DFT results

| formula | system | method | remark | threshold recoil energy Eth [eV] | recoil-threshold to frozen-atom-removal energy ratio |
|---|---|---|---|---|---|
| Si(111) with an on-top H monolayer (one per top Si) in which Cl replaces H at an areal density of 0.9 nm⁻² | recoil ejection of SiCl from the surface, kick along the outward normal to the group SiCl as a whole, which has 3 Si-Si bonds to the surface and whose Si lies 2.09 Å below the highest atom, 1.15 nm² cell at 0 K | r²SCAN molecular dynamics | this method missed its lab check on differences between elements' cohesive energies; the threshold for a recoil of one of its atoms alone could be quite different | 9.27 | 1.47 |
| Si0.5Ge0.5(100)-(2×1), with one H on each dimer atom, then modified (H replaced by F: 3.3 per nm²) | recoil ejection of F from the surface, kick along the outward normal to the F atom, which has 1 F-Si bond to the surface and is outermost, 1.22 nm² cell at 0 K | r²SCAN molecular dynamics | not checked against measurements | 6.68 | 1.14 |
| α-quartz SiO2(10-10) with 7.6 vicinal silanols per nm² | recoil ejection of OH from the surface, kick along the outward normal to the group OH as a whole, which has 1 O-Si bond to the surface and whose O lies 0.01 Å below the highest atom, 1.31 nm² cell at 0 K | r²SCAN molecular dynamics | not checked against measurements; the threshold for a recoil of one of its atoms alone could be quite different | 7.48 | 1.17 |
| H-terminated Ge(111) (one H per surface Ge atom) | recoil ejection of GeH from the surface, kick along the outward normal to the group GeH as a whole, which has 3 Ge-Ge bonds to the surface and whose Ge lies 1.55 Å below the highest atom, 1.25 nm² cell at 0 K | r²SCAN molecular dynamics | this method missed its lab check on differences between elements' cohesive energies | 7.03 | 1.25 |
| β-Si3N4(0001) with 6.0 Si-H and 6.0 NH per nm² | recoil ejection of NH from the surface, kick along the outward normal to the group NH as a whole, which has 2 N-Si bonds to the surface and whose N lies 1.22 Å below the highest atom, 1.50 nm² cell at 0 K | r²SCAN molecular dynamics | not checked against measurements; the threshold for a recoil of one of its atoms alone could be quite different | 10.9 | 1.48 |
| rearranged form of bare monoclinic HfO2(001) | recoil ejection of O from the surface, kick along the outward normal to the O atom, which has 2 O-Hf bonds to the surface and is outermost, 1.06 nm² cell at 0 K | r²SCAN molecular dynamics | not checked against measurements | 10.2 | 1.05 |